Br-covered Rh(111) (1.0 Br atoms per nm² on the terrace), etch step *RhBr2 + *Br → RhBr3(g) (the Rh is an adatom, and takes Br from the terrace), periodic surface cell, 0.99 nm² in area by r2SCAN+rVV10 (remark: r2SCAN+rVV10's magnetism here may be an artefact) => rhodium-bromine distance in the transition-state geometry, for the bond that forms 2.74 Å, Rh–Br separation at the saddle point (shortest of 3 bonds broken in the reaction) 2.49 Å, length of the longest of 3 scissile Rh-Br bonds in the transition-state geometry 3.70 Å, lower bound on the magnitude of the transition-state imaginary frequency 37 cm^-1